Calculations on a N_O-Ti_Hf pair in zircon-type hafnium silicate (charge 0, spin 1/2, about Cs symmetry, nucleus: Ti with 7 O at 2.01 to 2.27 Å and 1 N at 2.06 Å, part of the defect, 2.06 Å from the atom with the most spin) with DD-PBE0 on HSE06 geometries (remark: not checked against measurements) yield a quadrupole coupling eQVzz/h of ⁴⁷Ti of 35.7 MHz.